Simulation summary

rhombohedral SnGe (R3m), -1.6% equibiaxial strain in (0001) | GGA-PBEsol | cell length a: 4.248 Å | c: 53.84 Å | volumetric mass density: 5.663 g cm⁻³ | average nearest-neighbor distance: 2.579 Å | shortest Ge–X distance (X in the first shell): 2.458 Å | first-shell Ge bond distance (max.): 2.656 Å